Simulation summary

CaCdNb4O12 (space group C2/m, no. 12) by DFT-r2SCAN → CBM effective mass 1.40 m₀
Cd3MnS3Se (space group Amm2, no. 38), biaxial ε∥ = -1%, (001) plane by DFT-PBEsol → maximum site-projected spin moment 4.250 μB, magneto-crystalline anisotropy energy per atom (positive values indicate an easy axis) -0.001 meV/atom, uniaxial magnetocrystalline anisotropy constant Ku (positive for easy axis) -0.009 MJ/m³, orbital moment of the most magnetic element 0.003 μB, ΔE vs. the undeformed cell 0.754 meV/atom, average in-plane stress (tensile positive) -0.479 GPa
BeMg7S6Se2 (space group P3m1, no. 156) by PET-MAD-S 1.6 (machine-learned potential) → elastic constant C44 16.21 GPa, polycrystalline Poisson's ratio ν (Hill average) 0.353, speed of sound (longitudinal, polycrystalline) 5.800 km/s, speed of sound (shear waves, polycrystal) 2.767 km/s, elastic-constant Debye temperature TD 328.1 K
LaPt2Al2 (space group P4/nmm, no. 129) by SevenNet-0 (machine-learned potential) → formation energy per atom -1.14 eV/atom
LiHfNO (space group Pmmn) by DFT-r2SCAN (remark: doubtful) → hole eff. mass (directional harmonic avg.) 0.428 m₀
LiAgCrO4 (space group I-4, no. 82) by DFT-r2SCAN → CBM effective mass 1.98 m₀
Au2InGaTe4 (space group I-42m, no. 121) by DFT-PBEsol → frequency of the lowest Γ-point optical mode (negative values denote imaginary frequencies) 20.15 1/cm
HfSn2PtS8 (space group P3m1, no. 156) by TM (remark: doubtful: it includes the strain energy of another functional's geometry) → formation energy per atom -0.80 eV/atom
PdGe2 (space group Cmce, no. 64), lattice parameters set to CoGe2 values by DFT-PBEsol → average nearest-neighbour interatomic distance 2.399 angstrom, mean distance d_avg of the 9 nearest atoms from the Pd site 2.469 angstrom
C6HI2N3O6 (space group C2, no. 5) by rMGGAC (remark: doubtful) → hole eff. mass (directional harmonic avg.) 3.352 m₀
TiGeO4 (space group Cmmm) by SevenNet-0 (machine-learned potential) → Voigt–Reuss–Hill shear modulus 106.5 GPa, VRH-averaged elastic modulus E 269.2 GPa, polycrystalline Poisson's ratio ν (Hill average) 0.264, speed of sound (longitudinal, polycrystalline) 8.170 km/s, speed of sound (shear waves, polycrystal) 4.623 km/s, elastic-constant Debye temperature TD 704.6 K
Ba2SiTeSe3 (space group P2_1/m, no. 11) by PET-MAD-S 1.6 (machine-learned potential) → formation energy per atom -1.63 eV/atom
FeNi2Au (space group R-3m, no. 166), biaxial ε∥ = +0.75%, (0001) plane by DFT-r2SCAN → average volume per atom 13.1 Å³/atom
Ba4N2HCl (space group R-3m, no. 166) by evGW0@r2SCAN → calculated band gap 1.91 eV
Li4Co7O16 (space group P2_1, no. 4) by vdW-DF2 → maximum site-projected spin moment 2.648 μB
KLaZr2O6 (space group P4/mmm, no. 123) by DFT-r2SCAN → mass density 5.368 g/cm³, average nearest-neighbour interatomic distance 2.226 angstrom, unit cell dimension a 4.116 angstrom, c-axis lattice parameter 8.335 angstrom, mean distance d_avg of the 6 nearest atoms from the Zr site 2.081 angstrom